Relaxed structures from a DFT study of Te on As's site next to a vacancy of As in InGaAs2 (P-4m2); In and Ga in alternate (001) planes (the real alloy is mostly random)

They can include metastable forms, forms that only their symmetry keeps from distorting, and reference structures, such as a clean host or a free molecule. Many lattices were held, and may come from another functional. Learned potentials proposed many of the starting structures, and made any amorphous part.

A supercell with the defect (106 As, 54 Ga, 54 In and 1 Te atoms), relaxed in r2SCAN:
215
Lattice="12.459 -12.459 0 12.459 12.459 0 0 0 17.7673" pbc="T T T"
In 8.303 -8.296 0.003
In 12.44 -4.145 0.003
In 16.627 -4.13 0
In 8.318 4.161 0.008
In 12.472 8.266 0.035
In 4.202 4.174 0.056
As 12.564 10.496 1.425
Te 12.48 -10.611 1.463
As 4.132 -1.985 1.513
As 8.296 -6.218 1.604
As 12.455 -6.217 1.63
As 16.62 -6.192 1.625
As 8.291 -2.066 1.595
As 12.456 -2.074 1.612
As 16.632 -2.058 1.607
As 20.806 -2.068 1.575
As 4.197 2.089 1.635
As 8.309 2.078 1.606
As 12.458 2.06 1.609
As 16.615 2.078 1.602
As 20.764 2.065 1.585
As 8.314 6.242 1.607
As 12.455 6.189 1.625
As 16.607 6.238 1.603
Ga 10.473 10.429 2.838
Ga 6.193 -2.057 2.909
Ga 18.722 -2.063 2.943
Ga 18.687 2.067 2.948
Ga 14.547 10.355 2.884
Ga 10.362 -6.215 2.964
Ga 14.546 -6.219 2.972
Ga 10.369 -2.068 2.955
Ga 14.545 -2.071 2.955
Ga 2.19 2.101 3.045
Ga 6.259 2.084 2.98
Ga 10.384 2.068 2.96
Ga 14.538 2.064 2.957
Ga 22.754 2.097 3.028
Ga 6.246 6.242 2.968
Ga 10.387 6.222 2.968
Ga 14.537 6.215 2.965
Ga 18.676 6.229 2.959
As 10.43 8.35 4.25
As 10.376 -8.278 4.338
As 6.214 -4.136 4.287
As 10.369 -4.142 4.318
As 14.538 -4.142 4.32
As 18.713 -4.134 4.307
As 2.094 -0.028 4.304
As 6.225 -0.005 4.309
As 10.372 -0.003 4.322
As 14.537 -0.005 4.318
As 18.701 0 4.311
As 22.858 -0.011 4.304
As 10.373 4.143 4.323
As 14.539 4.137 4.317
As 18.694 4.146 4.306
As 6.232 4.165 4.322
As 14.542 8.308 4.296
As 14.529 -8.276 4.352
In 8.289 -8.29 5.942
In 8.28 -4.141 5.916
In 12.452 -4.138 5.921
In 16.631 -4.139 5.912
In 0.023 0.006 5.909
In 4.154 -0.014 5.923
In 8.29 -0.012 5.927
In 12.455 0 5.922
In 16.621 -0.001 5.917
In 20.78 -0.01 5.913
In 8.298 4.141 5.933
In 12.458 4.145 5.919
In 16.62 4.142 5.917
In 4.166 4.164 5.94
In 8.354 8.327 5.881
In 12.47 8.303 5.902
In 16.61 8.301 5.909
In 12.449 -8.296 5.952
As 12.458 -10.386 7.533
As 8.29 -6.211 7.545
As 12.449 -6.209 7.541
As 16.613 -6.212 7.532
As 4.154 -2.088 7.529
As 8.287 -2.08 7.544
As 12.449 -2.072 7.537
As 16.612 -2.074 7.531
As 20.772 -2.079 7.522
As 4.153 2.072 7.527
As 8.288 2.062 7.539
As 12.451 2.072 7.534
As 16.614 2.07 7.53
As 20.772 2.072 7.521
As 8.306 6.241 7.498
As 12.46 6.227 7.521
As 16.618 6.222 7.522
As 12.459 10.381 7.512
Ga 10.372 -6.219 8.897
Ga 14.534 -6.214 8.884
Ga 18.695 -6.217 8.873
Ga 6.212 -2.087 8.907
Ga 10.368 -2.082 8.889
Ga 14.531 -2.077 8.884
Ga 18.694 -2.08 8.877
Ga 2.08 2.071 8.876
Ga 6.214 2.059 8.9
Ga 10.369 2.062 8.885
Ga 14.532 2.067 8.882
Ga 18.694 2.068 8.878
Ga 22.84 2.066 8.885
Ga 10.37 6.207 8.857
Ga 14.542 6.214 8.874
Ga 18.673 6.238 8.91
Ga 10.389 10.375 8.874
Ga 14.531 10.36 8.87
As 10.379 -8.313 10.243
As 14.541 -8.305 10.227
As 14.526 -4.145 10.249
As 18.693 -4.15 10.238
As 2.079 -0.012 10.217
As 10.361 -0.009 10.247
As 14.53 -0.006 10.243
As 18.693 -0.005 10.234
As 22.844 -0.005 10.239
As 10.372 4.138 10.232
As 14.536 4.139 10.238
As 18.701 4.141 10.24
As 6.243 4.155 10.231
As 10.355 8.278 10.196
As 14.54 8.287 10.228
As 6.179 -4.145 10.281
As 10.354 -4.147 10.258
As 6.195 -0.012 10.274
In 12.471 -8.296 11.833
In 16.62 -8.276 11.825
In 16.617 -4.131 11.842
In 12.444 -0.013 11.844
In 16.616 0 11.84
In 20.766 -0.006 11.846
In 12.45 4.122 11.839
In 16.622 4.139 11.84
In 12.431 8.23 11.779
In 8.313 8.306 11.845
In 12.478 12.396 11.827
In 8.311 -8.312 11.865
In 8.269 -4.13 11.866
In 12.441 -4.143 11.85
In 4.104 -0.064 11.881
In 8.286 -0.009 11.863
In 8.307 4.149 11.86
In 16.557 8.35 11.919
As 12.487 -10.417 13.447
As 16.619 -6.213 13.448
As 4.177 2.072 13.444
As 12.459 6.193 13.44
As 16.608 6.211 13.447
As 12.392 10.289 13.363
As 8.295 -6.223 13.453
As 12.458 -6.229 13.454
As 8.235 -2.063 13.493
As 12.429 -2.076 13.468
As 16.605 -2.066 13.463
As 20.753 -2.077 13.454
As 8.288 2.071 13.47
As 12.455 2.053 13.46
As 16.63 2.065 13.46
As 20.803 2.062 13.466
As 8.312 6.231 13.455
As 3.981 -2.056 13.586
Ga 14.565 -10.01 14.637
Ga 10.369 -6.225 14.799
Ga 14.543 -6.151 14.791
Ga 10.339 -2.071 14.817
Ga 14.521 -2.067 14.807
Ga 18.692 -2.068 14.81
Ga 22.841 -2.056 14.779
Ga 6.124 -2.047 14.837
Ga 14.542 2.026 14.808
Ga 22.878 2.018 14.839
Ga 10.374 2.063 14.813
Ga 18.715 2.062 14.812
Ga 14.536 6.118 14.799
Ga 6.238 6.239 14.807
Ga 10.394 6.23 14.808
Ga 18.675 6.23 14.81
Ga 6.231 2.062 14.858
Ga 14.279 10.292 14.965
As 10.366 -8.315 16.133
As 10.414 8.312 16.147
As 14.564 -8.19 16.214
As 10.366 -4.156 16.163
As 6.195 -4.149 16.161
As 14.532 -4.12 16.178
As 18.699 -4.148 16.161
As 6.005 0.02 16.229
As 10.313 -0.002 16.183
As 14.551 -0.022 16.182
As 18.802 0 16.182
As 23.172 -0.028 16.19
As 10.384 4.147 16.157
As 14.536 4.075 16.164
As 18.692 4.148 16.157
As 6.234 4.166 16.167
As 14.509 8.137 16.152
In 0.93 -0.531 16.933
In 12.422 -8.231 17.733
In 20.984 -0.007 17.726
In 3.689 0.156 17.665
In 8.34 8.305 17.744
In 8.275 -4.143 17.756
In 8.175 0.009 17.756
In 12.432 -0.007 17.759
In 16.677 0.008 17.754
In 12.458 4.131 17.765
In 16.614 4.159 17.765
In 16.571 8.323 17.764
